DFT results

formula & space group & system & theory & remark & result \\
\hline
CsCl-type ScPd & - & neutral O interstitial, 32 atoms/cell & GGA-PBEsol & - & density of states within about 0.4 eV of the Fermi energy 0.687 states/eV per atom \\
ordered Mg$_{0.5}$Zn$_{0.5}$Ag & Fm$\bar{3}$m & Ga-on-Mg substitution, 1/8 substitution & r²SCAN & - & density of states within about 0.4 eV of the Fermi energy 0.252 states/eV per atom \\
Nb$_{3}$Se$_{2}$ & - & neutral Se monovacancy in a sheet, 45 atoms/cell & mBEEF & - & density of states within about 0.4 eV of the Fermi energy 0.444 states/eV per atom \\
Zr3PtN & Cmcm & - & HSE03 & - & density of states within about 0.4 eV of the Fermi energy 0.460 states/eV per atom \\
HfPdAu2 & Pmmn & - & r²SCAN & - & density of states within about 0.4 eV of the Fermi energy 0.385 states/eV per atom \\
In$_{5}$Te$_{6}$ & C2/m & neutral Te monovacancy (site 1 of 2), 33 atoms/cell & TASK & - & density of states within about 0.4 eV of the Fermi energy 0.307 states/eV per atom \\
IrInO$_{4}$ & P2$_{1}$/c & - & r2SCAN+rVV10 & - & density of states within about 0.4 eV of the Fermi energy 0.493 states/eV per atom \\
Y$_{4}$InSe$_{3}$ & I4/mmm & P-on-Se substitution (site 2 of 2), 1/15 substitution & r²SCAN & - & density of states within about 0.4 eV of the Fermi energy 0.281 states/eV per atom \\
YNi$_{2}$Zn$_{3}$ & P6/mmm & - & r2SCAN+rVV10 & - & density of states within about 0.4 eV of the Fermi energy 0.564 states/eV per atom \\
Ge4Si11C & Cm & neutral Ge vacancy (site 2 of 4), 32-atom cell & r²SCAN & - & density of states within about 0.4 eV of the Fermi energy 0.150 states/eV per atom \\
Ti$_{4}$V$_{2}$C$_{3}$N$_{3}$ & P4mm & - & LDA & - & density of states within about 0.4 eV of the Fermi energy 0.428 states/eV per atom \\
Hf$_{3}$SSe$_{3}$Te$_{2}$ & P3m1 & neutral Te monovacancy (site 1 of 2), 36 atoms/cell & rev-vdW-DF2 & - & density of states within about 0.4 eV of the Fermi energy 0.296 states/eV per atom \\
YFeGe & I4/mmm & Pb-on-Ge substitution, 1/10 substitution & r²SCAN & doubtful: it relaxed to a cell whose proportions differ from the given one's by over 8% & density of states within about 0.4 eV of the Fermi energy 0.615 states/eV per atom; spin polarization around the Fermi energy -30.87 %; total spin magnetic moment of the cell 21.29 μ_B; max. atomic spin moment m$_{s}$ 2.870 μ_B \\
Cu3AsSe4 & P-43m & - & AM05 & - & density of states within about 0.4 eV of the Fermi energy 0.464 states/eV per atom \\
TaVPd$_{10}$ & C2/m & - & r²SCAN & - & density of states within about 0.4 eV of the Fermi energy 0.723 states/eV per atom; spin polarization around the Fermi energy 22.44 %; max. atomic spin moment m$_{s}$ 1.745 μ_B; energy of mixing ΔE$_{mix}$ (reference states: VPd$_{5}$ and TaPd$_{5}$, both in space group Cmmm) -8.643 meV/atom \\
LaIrRhSnP & P4/nmm & neutral La monovacancy, 30 atoms/cell & OFR2 & - & density of states within about 0.4 eV of the Fermi energy 0.508 states/eV per atom \\